DFT results

trigonal Bi2AcLi2Na (P-3m1, #164) / HSE12s / theoretical Eg (direct): 1.331 eV
tetragonal AlYLaMg (P4/nmm, #129) / optB88-vdW / electronic density of states near the Fermi level (within about 0.4 eV): 0.791 states/eV per atom